Calculated properties

Crystal; Symmetry; System; Functional; Remark; Surface energy σ [J m⁻²]
Sr2BeP2; Cmc21; (100) surface, 5.9 Å film; r²SCAN; -; 0.8
SbPS4 (antimony thiophosphate); C2221; (110)-oriented surface, film thickness 10.9 Å; SevenNet-l3i5+D3(BJ) (machine-learned potential); doubtful: the cells may differ in a second way, such as a distortion that only some of them made, so their differences needn't come from the stated change; 0.0